Hf(CN₂)₂ [#60] was studied in a calculation of effective masses (r²SCAN on HSE06's structure, without spin-orbit coupling), where its m*_DOS,e equals 1.02 m0, its valence-band DOS effective mass equals 1.64 m0, its average effective mass of holes equals 1.22 m0, its minimum energy separation to the next conduction band for states near the CBM equals 0.17 eV, its minimum directional electron effective mass equals 0.56 m0 and its electron effective mass in the heaviest direction equals 2.29 m0.
α-Bi₂O₂(SeO₃) was studied in r2SCAN meta-GGA, where its m*_DOS,e equals 0.78 m0, its valence-band DOS effective mass equals 3.87 m0, its minimum energy separation to the next conduction band for states near the CBM equals 0.18 eV, its minimum directional electron effective mass equals 0.46 m0, its electron effective mass in the heaviest direction equals 1.26 m0 and its magnitude of the exchange splitting of the conduction band edge equals 0.00 eV.
LiTl(CN)₄ [#215] was studied in a calculation of effective masses (r²SCAN on HSE06's structure, without spin-orbit coupling), where its m*_DOS,e equals 9.87 m0, its valence-band DOS effective mass equals 30.06 m0, its average effective mass of holes equals 11.14 m0, its minimum energy separation to the next conduction band for states near the CBM equals 1.64 eV, its minimum directional electron effective mass equals 18.94 m0 and its electron effective mass in the heaviest direction equals 18.94 m0.
Within r2SCAN meta-GGA, Lu2Se3 [Fddd] is found to have a m*_DOS,e of 0.90 m0, a valence-band DOS effective mass of 1.22 m0, a minimum energy separation to the next conduction band for states near the CBM of 0.00 eV, a minimum directional electron effective mass of 0.34 m0, an electron effective mass in the heaviest direction of 0.42 m0 and a magnitude of the exchange splitting of the conduction band edge of 0.00 eV.
Within r2SCAN meta-GGA, SiPN₃ [#4] is found to have a m*_DOS,e of 2.42 m0, a valence-band DOS effective mass of 3.49 m0, a minimum energy separation to the next conduction band for states near the CBM of 0.00 eV, a minimum directional electron effective mass of 0.31 m0, an electron effective mass in the heaviest direction of 2.53 m0 and a magnitude of the exchange splitting of the conduction band edge of 0.00 eV.
Within a calculation of effective masses (r²SCAN on HSE06's structure, without spin-orbit coupling), InPS₄ [#82] is found to have a m*_DOS,e of 0.84 m0, a valence-band DOS effective mass of 1.72 m0, an average effective mass of holes of 1.11 m0, a minimum energy separation to the next conduction band for states near the CBM of 0.50 eV, a minimum directional electron effective mass of 0.66 m0 and an electron effective mass in the heaviest direction of 0.73 m0.
Rb₂AlH₂F₃ [#65] was studied in r2SCAN meta-GGA, where its m*_DOS,e equals 1.52 m0, its valence-band DOS effective mass equals 3.32 m0, its minimum energy separation to the next conduction band for states near the CBM equals 2.08 eV, its minimum directional electron effective mass equals 1.00 m0, its electron effective mass in the heaviest direction equals 2.55 m0 and its magnitude of the exchange splitting of the conduction band edge equals 0.00 eV.
Within r2SCAN meta-GGA, rutile SnO₂ [#136] is found to have a m*_DOS,e of 0.22 m0, a valence-band DOS effective mass of 1.52 m0, a minimum energy separation to the next conduction band for states near the CBM of 4.90 eV, a minimum directional electron effective mass of 0.20 m0, an electron effective mass in the heaviest direction of 0.24 m0 and a magnitude of the exchange splitting of the conduction band edge of 0.00 eV. As measured, SnO2 (P42/mnm) has an electron mass of 0.3 m_e (density-of-states).